Simulation summary

| Formula | Case | Theory | d_F–Si (4 nearest Si) [Å] | Harmonic fluorine–silicon stretch constant for the 4 closest silicon atoms [eV/Å²] | Distance from F to each of its 5th through 10th closest Si neighbors [Å] | Bond-stretching force constant k between F and its 5th through 10th closest Si atoms [eV/Å²] |
|---|---|---|---|---|---|---|
| diamond cubic Si | point defect F_i, in the q = -1 charge state | PBEsol | 2.32 | -0.7 | 2.75 | 1.0 |